compound & symmetry & system & functional & remark & log10 of the helium solubility (atoms per host atom) at 100 °C & log10 of the helium solubility (atoms per host atom) at 400 °C & log10 of the helium solubility (atoms per host atom) at 800 °C \\
\hline
Al & Fm-3m & He trapped at a vacancy, vacancies in equilibrium, under 1 bar of He, if no compound forms & PBEsol on rescaled r²SCAN geometries & not checked against measurements & -29.4 & -18.9 & -14.0 \\